Simulation summary

| crystal | case | functional | remark | result |
|---|---|---|---|---|
| amorphous InGaZnO4 (cooled at 270 K/ps) | Ga atom (bonded to 4 O; to 5 O without the defect; 2.39 Å from the defect) at an O vacancy holding two H (charge +2; as one H on metal and a hydroxyl; the missing O was bonded to 2 In and 2 Ga; nearest metals Ga at 1.8 Å, In at 2.0 Å, Ga at 2.4 Å, In at 2.6 Å and In at 3.7 Å) | HSE06 on r2SCAN geometries | such values missed their lab check; a learned potential made the glass | ⁷¹Ga QCC (C_Q) -12.9 MHz |
| In-Ga-Zn oxide (amorphous, 2:3:1 metal atomic ratio) | Ga atom (bonded to 4 O; 3.37 Å from the defect) at an O vacancy holding one H (charge -1; as H on metal; the missing O was bonded to 1 In and 2 Ga; nearest metals Ga at 2.0 Å, In at 2.1 Å, Ga at 2.2 Å, Ga at 2.6 Å and Ga at 3.4 Å) | r2SCAN meta-GGA | such values missed their lab check; a learned potential made the glass; it may ionize in a larger cell; metals trap two of the electrons, and in HSE06 such forms are almost never as stable as charge +1 | ⁷¹Ga QCC (C_Q) -8.9 MHz; EFG tensor asymmetry 0.60 |
| In-Ga-Zn oxide (amorphous, 4:2:3 metal atomic ratio) | Ga atom (bonded to 4 O at 1.83 to 1.88 Å), pristine structure from quench run 3 | LAK on r2SCAN geometries | such values missed their lab check; a learned potential made the glass | ⁷¹Ga QCC (C_Q) -12.2 MHz |
| In-Ga-Zn oxide (amorphous, 1:3:2 metal atomic ratio) | Ga atom (bonded to 5 O; 3.19 Å from the defect) at interstitial H (charge -1; as H on metal; nearest metals In at 1.8 Å, Ga at 2.7 Å, Ga at 2.7 Å, Zn at 2.8 Å and Zn at 2.9 Å) | r2SCAN meta-GGA | such values missed their lab check; a learned potential made the glass; usually not the lowest form at this charge | ⁷¹Ga QCC (C_Q) 14.9 MHz; EFG tensor asymmetry 0.85 |
| a-Ga-Zn-O (cation ratio Ga:Zn = 5:1) | Ga atom (bonded to 5 O at 1.88 to 1.97 Å), pristine structure from quench run 1 | LAK on r2SCAN geometries | such values missed their lab check; a learned potential made the glass | ⁷¹Ga QCC (C_Q) 11.3 MHz |
| a-In-Ga-O (cation ratio In:Ga = 1:2) | Ga atom (bonded to 5 O; to 6 O without the defect; 3.65 Å from the defect) at interstitial H (charge -1; as a hydroxyl; nearest metals In at 2.6 Å, In at 2.7 Å, Ga at 2.9 Å, Ga at 3.0 Å and Ga at 3.2 Å) | r2SCAN meta-GGA | such values missed their lab check; a learned potential made the glass; metals trap two of the electrons, and in HSE06 such forms are almost never as stable as charge +1; includes a lasting rearrangement of the glass | ⁷¹Ga QCC (C_Q) -16.2 MHz; EFG tensor asymmetry 0.38 |
| In-Ga-Zn oxide (amorphous, 2:1:1 metal atomic ratio) | Ga atom (neighbours O at 1.84, 1.86 and 1.94 Å; H at 1.58 Å; nearest metal Zn at 2.85 Å; 1.58 Å from the defect) at an O vacancy holding two H (charge 0; as two H on metals; the missing O was bonded to 1 In, 1 Ga and 1 Zn; nearest metals Zn at 1.5 Å, Ga at 2.0 Å, In at 2.2 Å, Ga at 2.8 Å and Zn at 3.7 Å) | LAK on r2SCAN geometries | such values missed their lab check; a learned potential made the glass; the sign means little, as η is near 1 | ⁷¹Ga QCC (C_Q) -21.0 MHz; EFG tensor asymmetry 0.92 |
| amorphous In-Ga oxide (In:Ga = 1:5) | Ga atom (neighbours O at 1.94, 1.96, 1.99 and 1.99 Å; H at 1.60 Å; nearest metal Ga at 2.96 Å; 1.6 Å from the defect) at interstitial H (charge -1; as H on metal; nearest metals Ga at 1.6 Å, In at 2.5 Å, Ga at 3.0 Å, Ga at 3.2 Å and Ga at 3.5 Å) | HSE06 on r2SCAN geometries | such values missed their lab check; a learned potential made the glass; usually not the lowest form at this charge; the sign means little, as η is near 1 | ⁷¹Ga QCC (C_Q) -29.2 MHz; EFG tensor asymmetry 0.98 |